cubic calcium fluoride, H at an interstitial site paired with H at an interstitial site (H_{i}–H_{i}), charge 0, D3d symmetry, local vibrational mode: the highest of 3, mainly a stretch of H-H
functional: DFT (r2SCAN)
anharmonic fundamental frequency in the independent-mode approximation: 4338 cm-1
anharmonic first-overtone frequency: 8462 cm-1
anharmonic v = 0 → 1 transition wavenumber on deuteration of both H sites: 3113 cm-1
anharmonic isotopic frequency ratio ν_H/νD: 1.394
relative anharmonic shift from the harmonic wavenumber: -4.6 %